DFT results

1. LaCoZn in P-62m, (10-10) surface, 12.1 Å film: r2SCAN γ_surf 1.11 J m⁻²
2. SrMg₂Pt in R3m, no. 160: r2SCAN density of states within about 0.2 eV of the Fermi energy 0.533 states/eV per atom, average Fermi velocity 6.020 10⁵ m/s
3. LiFeSi₂O₆ in C2/c, no. 15, Ge_Fe, on 1 of 4 sublattice sites: r2SCAN (remark: not the ground state; doubtful: two programs disagree under PBEsol) energy of substitution 0.28 eV
4. CaYAgS₃ in C2/m, no. 12, As_S (next to 4 Ag and 2 Y), on 1 of 18 sublattice sites: HSE06 (remark: doubtful: it includes the strain energy of another functional's geometry) energy of substitution 2.22 eV
5. Hf2TiS2Se4 in P3m1: r²SCAN+D3(BJ) unit-cell parameter a 3.640 angstrom, unit cell dimension c 18.10 angstrom
6. Ag₃Br₄Cl in Cm, no. 8: PET-OMat-S (machine-learned potential) volume 30.1 Å^3/atom
7. ScCr₂Ga₄(101) surface in I4/mmm, no. 139, thickness t = 3.9 Å: PBEsol+DMFT (remark: doubtful: the result may owe much to the strain of another method's geometry) largest local d moment surviving at long times in the paramagnet 0.581 μB, instantaneous d-shell moment (maximum over sites) 2.062 μB
8. TaMnCo₂(110) surface in Fm3̄m, no. 225, thickness t = 6.2 Å: r2SCAN electron work function 4.69 eV
9. Fe₃PtNi₂(110) surface in P4/mmm, no. 123, thickness t = 3.6 Å: HSE06 (remark: doubtful) spin polarization near the Fermi level -15.71 %
10. Pt2NiCu3 in C2/m, (100) surface, 7.8 Å film: HSE06 electron work function 4.74 eV
11. MgCd₃SSe₃ in Cm, no. 8: HSE06 volume 27.4 Å^3/atom
12. Ti₂CoIr₃ in Pmn2₁, no. 31: MACE-MPA-0 (machine-learned potential) polycrystalline shear modulus in the Voigt-Reuss-Hill approximation 89.14 GPa, VRH Young's modulus 238.5 GPa, ω_max(Γ) of the simulation cell 257.7 cm-1, mixing energy relative to TiIr₂ and TiCo₂ in the Pnma structure -9.015 meV per atom, Poisson's ratio (Voigt–Reuss–Hill average) 0.338, longitudinal wave velocity of the polycrystalline aggregate 5.043 km s⁻¹
13. HgSbP(112̄0) surface in P3m1, no. 156, thickness t = 5.8 Å: PBEsol+D3 IP 4.48 eV
14. full-Heusler MnFe₂Si, Mg_Si, on 1 of 8 sublattice sites: PBEsol energy of substitution 2.56 eV
15. Cu₁₀Sn₃ in P6₃/m, no. 176, Au_Cu (site 1 of 4), on 1 of 20 sublattice sites: PET-OMat-S (machine-learned potential) energy of substitution -0.15 eV
16. Y₂Cr₂CSi₂ in C2/m, no. 12, neutral V_Si, supercell size: 28 atoms: r2SCAN density of states within about 0.4 eV of the Fermi energy 0.566 states/eV per atom
17. La3NiSi3 in Imm2, (010) surface, 10.8 Å film: LDA electron work function 3.67 eV
18. Ta3WSe8 in Cm, sheet, 1 layer: WC electron work function 5.36 eV
19. barium silicide (BaSi₂) in Pnma, no. 62, Br_Si (site 1 of 3), on 1 of 16 sublattice sites: HSE06 (remark: doubtful: a missing or small moment may come from starting with too little spin, or none) computed maximum gap around the Fermi energy 0.509 eV, computed energy gap between occupied and unoccupied states 0.000 eV, net spin magnetic moment per cell 0.000 μB, maximum atom-resolved spin moment 0.000 μB; vs measured: undoped BaSi2 (orthorhombic BaSi2 type, Pnma): band gap = 1.3 eV (300 K, indirect)
20. Mg₂Zn₅STe₆ in R3m, no. 160: HSE06 computed maximum gap around the Fermi energy 1.404 eV, computed energy gap between occupied and unoccupied states 1.404 eV
21. SrGaAlS₄ in P4/nbm, no. 125: PET-OMat-S (machine-learned potential) E_f -1.31 eV/atom
22. RuCo₆(101̄1) surface in R3̄, no. 148, thickness t = 4.1 Å: HSE06 magnetic moment 2.00 μB/atom
23. Zr₂PdGe₂ in C2/m, no. 12, neutral V_Ge (next to 1 Ge, 3 Pd and 5 Zr), 30-atom supercell, referenced to the pure elements: r2SCAN ΔEf 1.84 eV
24. VSi₂O₆ in C2/c, no. 15: r2SCAN volume 11.4 Å^3/atom
25. Ca3Ni2Ga3 in C2/m, (010) surface, 8.2 Å film: HSEsol electron work function 2.64 eV
26. YPd₂Al₃ in P6/mmm, no. 191, Ni_Al, on 1 of 18 sublattice sites: r²SCAN+rVV10 energy of substitution 0.77 eV
27. Hf2Ti2VSe10 in C2/m, sheet, 1 layer: r²SCAN+D3(BJ)-ATM (remark: doubtful: it includes the strain energy of another functional's geometry) E_f -1.22 eV/atom
28. Ti₃Nb₂C₄(001) surface in C2/m, no. 12, thickness t = 13.1 Å: LDA density of states within about 0.2 eV of the Fermi energy 0.557 states/eV per atom
29. LaSeCl in Pnma, no. 62, neutral V_La, supercell size: 24 atoms: rSCAN net spin magnetic moment per cell 1 μB, maximum atom-resolved spin moment 0.172 μB
30. Ti₂AlN MAX phase, Pb_Ti, on 1 of 16 sublattice sites: N12 density of states within about 0.4 eV of the Fermi energy 0.465 states/eV per atom
31. Ru₂IrSi₃(110) surface in P4/mmm, no. 123, thickness t = 8.3 Å: r2SCAN (remark: doubtful) density of states within about 0.2 eV of the Fermi energy 0.245 states/eV per atom
32. Ba₂CoB₂O₆(010) surface in C2/m, no. 12, thickness t = 7.9 Å: r²SCAN+rVV10 (remark: not the ground state; doubtful: it includes the strain energy of another functional's geometry) γ_surf 1.13 J m⁻²